Simulation summary

Q: What does ωB97M-V//ωB97X-D3(BJ) give for an intermediate of the gas-phase ligand exchange TaF5 + TiCl4 → TaClF4 + TiCl3F (singlet, with both the old and the new bonds) (remark: not checked against measurements)?
A: The 298 K enthalpy referenced to the isolated reactants is -53.0 kJ/mol.

Task: estimate the PW6B95-D3(BJ)//ωB97X-D3(BJ) result for the Si(OCH₂)(OCH₃)₂(CH₂CH₂CH₃)···Si(OH)(OSiH₃)₃ product complex formed from Si(OCH₃)₃(CH₂CH₂CH₃) and Si(O)(OSiH₃)₃ in the gas phase (doublet; second reactant: a molecular model of a non-bridging oxygen, which is an Si-O radical; surface modeled: silica) (remark: not checked against measurements).
Answer: 298 K enthalpy referenced to the isolated reactants -149.8 kJ/mol

Q: What does ωB97M-V//ωB97X-D3(BJ) give for the product complex of the gas-phase reaction Si(OCH3)3(CH2CH2CH3) + Si(OH)(OSiH3)3 → Si(OCH3)2(CH2CH2CH3)(OSi(OSiH3)3) + CH3OH (singlet; second reactant: a molecular model of a lone silanol; surface modeled: silica) (remark: not checked against measurements)?
A: The 298 K enthalpy referenced to the isolated reactants is -70.6 kJ/mol.

Q: What does r2SCAN-D4//ωB97X-D3(BJ) give for an intermediate of the gas-phase ligand exchange Al(C2H5)3 + BH3 → AlH(C2H5)2 + BH2CH2CH3 (singlet, with both the old and the new bonds) (remark: not checked against measurements)?
A: The 298 K enthalpy referenced to the isolated reactants is -161.2 kJ/mol.

Task: estimate the PBE0-D3(BJ)//ωB97X-D3(BJ) result for the association complex formed by MoF₅ and SiH₂Cl₂ in the gas phase before they exchange ligands to yield MoClF₄ and SiH₂ClF (doublet) (remark: not checked against measurements).
Answer: 298 K enthalpy referenced to the isolated reactants -27.8 kJ/mol

Task: estimate the ωB97M-V//ωB97X-D3(BJ) result for the product complex of the gas-phase ligand exchange Ir(acac)(CO)2 + AlCl3 → IrCl(CO)2 + Al(acac)Cl2 (singlet; acac: acetylacetonate) (remark: not checked against measurements).
Answer: 298 K enthalpy referenced to the isolated reactants -171.4 kJ/mol

Task: estimate the r2SCAN-D4//ωB97X-D3(BJ) result for the encounter complex of WF₆ and (CH₃)₃CNH₂ in the gas-phase protolysis yielding W((CH₃)₃CNH)F₅ and HF (singlet) (remark: not checked against measurements).
Answer: 298 K enthalpy referenced to the isolated reactants -52.7 kJ/mol

Q: What does r2SCAN-D4//ωB97X-D3(BJ) give for the reactant complex of the gas-phase ligand exchange Ga(CH3)3 + SiH3N(CH3)2 → Ga(N(CH3)2)(CH3)2 + SiH3CH3 (singlet) (remark: not checked against measurements)?
A: The 298 K enthalpy referenced to the isolated reactants is -68.8 kJ/mol.

Q: What does PW6B95-D3(BJ)//ωB97X-D3(BJ) give for the reactant-complex minimum on the gas-phase potential energy surface for the addition MoO₂Cl₂ + CH₃OH → MoO(CH₃O)(OH)Cl₂ (singlet) (remark: not checked against measurements)?
A: The 298 K enthalpy referenced to the isolated reactants is -42.5 kJ/mol.

Q: What does ωB97M-V//ωB97X-D3(BJ) give for the product complex of the gas-phase ligand exchange Rh(CH2CHCH2)(CO)2 + SiH3N(CH3)2 → Rh(N(CH3)2)(CO)2 + SiH3CH2CHCH2 (singlet) (remark: not checked against measurements)?
A: The 298 K enthalpy referenced to the isolated reactants is 86.1 kJ/mol.

Task: estimate the PBE0-D3(BJ)//ωB97X-D3(BJ) result for the reactant complex of the gas-phase reaction CoCp(CO)2 + Si(OH)4 → Co(OSi(OH)3)(CO)2 + CpH (singlet; second reactant: a molecular model of a silanol, in a model with no Si-H; surface modeled: silica) (remark: not checked against measurements).
Answer: 298 K enthalpy referenced to the isolated reactants -28.8 kJ/mol

Q: What does PW6B95-D3(BJ)//ωB97X-D3(BJ) give for the reactant complex (RC) of the protolysis NbF₅(g) + HCOOH(g) → Nb(HCOO)F₄(g) + HF(g) (singlet) (remark: not checked against measurements)?
A: The 298 K enthalpy referenced to the isolated reactants is -90.7 kJ/mol.